Computed values

At the DFT (LDA) level, tetragonal NiRh5Mg2B2 in No. 127 shows a density of states within about 0.4 eV of the Fermi level of 0.713 states/eV per atom, a spin polarisation near the Fermi level of -22.00 % and a largest spin moment on one atom of 0.616 μB.
At the HSEsol level, the Au_{Pd} defect in orthorhombic PdPtTi2 in No. 65 (site fraction 1/8) shows a density of states within about 0.4 eV of the Fermi level of 0.803 states/eV per atom.
According to DFT-PBEsol, the neutral Va_{Nb} defect (site 3 of 6) in orthorhombic SnPtNb14 in No. 65 (32 atoms/cell) has a density of states within about 0.4 eV of the Fermi level of 1.048 states/eV per atom.
At the rVV10 level, trigonal ordered Hf0.2Zr0.8Se1.4Te0.6 in No. 156 shows a density of states within about 0.4 eV of the Fermi level of 0.259 states/eV per atom.
According to rev-vdW-DF2, monoclinic ordered Hf0.75Zr0.25Se1.5Te0.5 in No. 10 has a density of states within about 0.4 eV of the Fermi level of 0.170 states/eV per atom.
At the rev-vdW-DF2 level, cubic palladium diselenide shows a density of states within about 0.4 eV of the Fermi level of 0.603 states/eV per atom.
At the r2SCAN+rVV10 level, the Cu_{Mn} defect (next to 7 Al and 5 Mn) in rhombohedral Al8Mn5 (site fraction 1/10) shows a density of states within about 0.4 eV of the Fermi level of 0.472 states/eV per atom, a spin polarisation near the Fermi level of -24.92 %, a net spin moment of the cell of 24.79 μB and a largest spin moment on one atom of 3.389 μB.
According to MS1, the Sb_{As} defect (4-fold site) in monoclinic CuYAs2 in No. 12 (site fraction 1/16) (remark: doubtful: the cells may differ in a second way, such as a distortion that only some of them made, so their differences needn't come from the stated change) has a density of states within about 0.4 eV of the Fermi level of 0.184 states/eV per atom.
According to WC, A15 Nb3Si in No. 223 has a density of states within about 0.4 eV of the Fermi level of 1.107 states/eV per atom.
According to r2SCAN+rVV10+SOC, the neutral Va_{Si} defect (next to 8 Si, 2 Ti, 1 V and 1 Zr) in orthorhombic VTi2ZrSi8 in No. 38 (36 atoms/cell) has a density of states within about 0.4 eV of the Fermi level of 0.311 states/eV per atom.
At the DFT-r2SCAN level, Co2Pt2NiAl5 in Amm2 shows a density of states within about 0.4 eV of the Fermi level of 0.306 states/eV per atom, a spin polarisation near the Fermi level of -1.54 %, a shear modulus (Hill average) of 82.17 GPa, a Young's modulus (Hill average) of 214.4 GPa, a largest spin moment on one atom of 1.111 μB and a Poisson's ratio (Hill average) of 0.305.
According to OFR2, hexagonal GaPtHf in No. 190 has a density of states within about 0.4 eV of the Fermi level of 0.323 states/eV per atom.
According to DFT-r2SCAN, the Sb_{Ti} defect in C54 titanium disilicide in No. 70 (site fraction 1/12) has a density of states within about 0.4 eV of the Fermi level of 0.368 states/eV per atom.
At the HLE17 level, orthorhombic Ni5Cr3 in No. 65 shows a density of states within about 0.4 eV of the Fermi level of 1.169 states/eV per atom, a spin polarisation near the Fermi level of 43.85 % and a largest spin moment on one atom of 3.830 μB.
According to HSE12s, the neutral Va_{Sc} defect in cubic Zn2ZrSc in No. 225 (32 atoms/cell) has a density of states within about 0.4 eV of the Fermi level of 0.648 states/eV per atom.
According to DFT (LDA), monoclinic Ru3Mo2Si3Ge2 in No. 10 has a density of states within about 0.4 eV of the Fermi level of 0.629 states/eV per atom.
According to HSE12s, tetragonal Pt3Ti5 in No. 115 has a density of states within about 0.4 eV of the Fermi level of 0.521 states/eV per atom.
At the r2SCAN+SOC level, the neutral Va_{Zr} defect (3-fold site) in trigonal ordered ZrSb0.5As0.25P0.25 in No. 164 (32 atoms/cell) shows a density of states within about 0.4 eV of the Fermi level of 0.429 states/eV per atom.
According to DFT-r2SCAN, the Pd_{Au} defect in A15 AuZr3 (site fraction 1/8) has a density of states within about 0.4 eV of the Fermi level of 0.970 states/eV per atom.
At the DFT-PBEsol level, tetragonal GaMo2W in No. 131 shows a density of states within about 0.4 eV of the Fermi level of 0.413 states/eV per atom, a shear modulus (Hill average) of 133.7 GPa, a Young's modulus (Hill average) of 341.9 GPa, an elastic constant C11 of 479.2 GPa, an elastic constant C12 of 153.2 GPa and an elastic constant C13 of 138.6 GPa.
At the DFT-PBEsol level, the neutral Va_{Sb} defect in trigonal RhBa6Sb2 in No. 157 (27 atoms/cell) shows a density of states within about 0.4 eV of the Fermi level of 0.944 states/eV per atom.
According to r2SCAN+rVV10, trigonal niobium digermanide (NbGe2) in No. 153 has a density of states within about 0.4 eV of the Fermi level of 0.331 states/eV per atom.
At the DFT-PBEsol level, InSnBi in P3m1 shows a density of states within about 0.4 eV of the Fermi level of 0.541 states/eV per atom.
According to TPSS, a neutral Y vacancy (17-fold site) in Y3Ru2Al9 in Immm (42-atom cell) has a density of states within about 0.4 eV of the Fermi level of 0.476 states/eV per atom.
At the DFT-PBEsol level, the Re_{Mn} defect in tetragonal MnW2B2 in No. 127 (site fraction 1/6) (remark: not the ground state) shows a density of states within about 0.4 eV of the Fermi level of 0.504 states/eV per atom, a spin polarisation near the Fermi level of 8.69 %, a net spin moment of the cell of 9.409 μB and a largest spin moment on one atom of 1.741 μB.
At the MS1 level, the Ti_{Hf} defect (site 2 of 2) in hexagonal ZnHf4GeC2 in No. 187 (site fraction 1/16) shows a density of states within about 0.4 eV of the Fermi level of 0.419 states/eV per atom.
At the DFT-r2SCAN level, the Al_{Ge} defect in monoclinic PtCaGe in No. 14 (doped with 12.5% aluminum) (remark: doubtful: the average over energy may be far from the value at the Fermi level itself, and can even change the other way) shows a density of states within about 0.4 eV of the Fermi level of 0.263 states/eV per atom.
According to vdW-DF3-opt2, 6R-TaSe2 in R3m has a density of states within about 0.4 eV of the Fermi level of 0.562 states/eV per atom.
According to DFT-r2SCAN, Ag substituting for Ti (14-fold site) in Ti in P6/mmm (1 in 36) (remark: doubtful: the average over energy may be far from the value at the Fermi level itself, and can even change the other way) has a density of states within about 0.4 eV of the Fermi level of 1.048 states/eV per atom.
According to DFT (LDA), monoclinic Sc5SbSe5 in No. 12 has a density of states within about 0.4 eV of the Fermi level of 0.398 states/eV per atom.
At the DFT-r2SCAN level, Bi substituting for Mo (site 2 of 6) in Nb2Mo6CN7 in P3m1 (4.17% Bi) (remark: doubtful: the cells may differ in a second way, such as a distortion that only some of them made, so their differences needn't come from the stated change) shows a density of states within about 0.4 eV of the Fermi level of 0.293 states/eV per atom.
According to v2-sregTM, a neutral Mg vacancy in Ba3MgO in Pm-3m (40-atom cell) has a density of states within about 0.4 eV of the Fermi level of 0.935 states/eV per atom.